Simulation summary

With r2SCAN, we obtain for F bound to a monovacancy in ruthenium (space group No. 194) (F adjacent to 3 Ru) a minimum F-Ru distance of 2.15 angstrom and a d(F–V_Ru) with the vacancy at the nearest ideal Ru site of 0.72 angstrom.